HSE06 gives LiCa2AgCl6 [R3] (-1% biaxial strain in the (0001) plane) a computed VBM–CBM gap of 5.29 eV.
In the lab, unstrained Zr2Si (tetragonal, I4/mcm) shows a band gap of 0 eV (metallic, no gap). LDA predicts that Zr2Si [I4/mcm, No. 140] (uniaxial strain ∥ [001]: +1.5%) has a computed VBM–CBM gap of 0.00 eV.
HSE06 predicts that RuNi5 [Amm2, No. 38] ((010) plane strained biaxially by +1.2%) has a computed VBM–CBM gap of 0.00 eV.
r²SCAN+D3(BJ) gives Hf2ZrTiSe8 [P2, No. 3] ((100) plane strained biaxially by -0.8%) a computed VBM–CBM gap of 0.28 eV.
HSE03 predicts that VSnS3Se [Ima2, No. 46] ((001) plane strained biaxially by -2%) has a computed VBM–CBM gap of 0.00 eV.
QSGW predicts that COS [R3m, No. 160] has a computed VBM–CBM gap of 9.45 eV.
CAM-B3LYP predicts that Zn3SiSe2F6 [P-3m1, No. 164] has a computed VBM–CBM gap of 6.88 eV.
AM05 predicts that Ge2SnTiO6 [Fm-3m] has a computed VBM–CBM gap of 1.84 eV.
HSE06+D3 predicts that C4H20Cl6Ir2O6 [P-1, No. 2] (at 2 gigapascals) has a computed VBM–CBM gap of 3.77 eV.
HSE06 predicts that TiCr2AlC2 [P63/mmc, No. 194] (uniaxial strain ∥ [0001]: -1%) has a computed VBM–CBM gap of 0.00 eV.
PBEsol gives Hf3Ti2In3 [Immm, No. 71] a computed VBM–CBM gap of 0.00 eV.
In the lab, unstrained MoAs2 (C2/m) shows a band gap of 0 eV (a metal, no gap). LDA gives MoAs2 [C2/m, No. 12] ((010) plane strained biaxially by +2%) a computed VBM–CBM gap of 0.00 eV.
r2SCAN predicts that Ca2ScRuO6 [C2/m] (on the lattice of Sr2ScRuO6) has a computed VBM–CBM gap of 0.77 eV.
r2SCAN gives Si3Ge6C [R3m, No. 160] (+2% strain along [0001], no Poisson relaxation) a computed VBM–CBM gap of 0.00 eV.
rev-vdW-DF2 predicts that IBr3 [P-1] has a computed VBM–CBM gap of 0.78 eV.
HSE06 gives MgTi3Ir4 [R-3m, No. 166] a computed VBM–CBM gap of 0.00 eV.